Simulation summary

crystal & symmetry & case & theory & remark & surface energy per unit area [J/m^2] \\
\hline
BaSr₂CrF₈ & P-1 & (110) face, 7.1 Å film & DFT (r2SCAN) & - & 0.36 \\
Pt8Te & I4/mmm & (001) surface, 7.9 Å film & PET-OMat-S (machine-learned potential) & - & 1.37 \\
MnRh₅In₄ & P4/mmm & (110) face, 6.7 Å film & HSE03 & doubtful: it includes the strain energy of another functional's geometry & 1.43 \\
η-AuSn₄ & Ccce & (001) face, 13.0 Å film & optB88-vdW & doubtful: it includes the strain energy of another functional's geometry & 0.54 \\
Pd₄CuSn & C2/m & (010) face, 12.9 Å film & SOGGA & doubtful: it includes the strain energy of another functional's geometry & 1.81 \\
In₃Al₂P₃Sb₂ & Cm & (010) face, 8.4 Å film & hybrid DFT (HSE06) & - & 0.57 \\
Ni₄CuSn & C2/m & (100) face, 11.5 Å film & DFT (r2SCAN) & - & 2.20 \\
Sc₄CP₂ & Pbam & (010) face, 5.2 Å film & DFT (PBEsol) & - & 1.83 \\
Ca2MgO3 & Immm & (010) surface, 11.6 Å film & HSE03 & doubtful: it includes the strain energy of another functional's geometry & 0.67 \\
LiYS2 & I41/amd & (110) surface, 9.5 Å film & hybrid DFT (HSE06) & - & 0.94 \\
Mo₂Si₃C₅ & Imm2 & (010) face, 15.3 Å film & HSE12s & doubtful: it includes the strain energy of another functional's geometry & 1.70 \\
Sc₂HfIr₃ & P4/mmm & (110) face, 8.8 Å film & TM & doubtful: it includes the strain energy of another functional's geometry & 2.28 \\
K₂HOBr & P2₁/m & (100) face, 6.3 Å film & SCAN & doubtful: it includes the strain energy of another functional's geometry & 0.23 \\
Au₂ZnAl₂ & Pmmn & (010) face, 6.5 Å film & HISS+SOC & doubtful: it includes the strain energy of another functional's geometry & 1.16 \\
Ti2Ge & P4/nmm & (001) surface, 14.2 Å film & HSEsol & doubtful: it includes the strain energy of another functional's geometry & 1.65 \\
MgAg₂Cu & I4/mmm & (100) face, 6.0 Å film & TM & doubtful: it includes the strain energy of another functional's geometry & 1.36 \\